{"compound": "La2AlGe3", "space_group": "Imm2", "method": "r²SCAN", "real part of the dielectric function at 633 nm": -1.4, "imaginary part of the dielectric function at 633 nm": 14}
{"compound": "Mg4Pd5Zn", "space_group": "P4/mmm", "method": "r²SCAN", "real part of the dielectric function at 633 nm": -9.1, "imaginary part of the dielectric function at 633 nm": 10}